DFT results

We ran MACE-MPA-0 (machine-learned potential) on NbRu4MoC6 (P-6m2) (+4.5% uniaxial strain along [0001]) and found that its total energy per atom referenced to zero strain is 32.25 meV/atom and its applied uniaxial stress (σ > 0 for tension) is 23.54 GPa.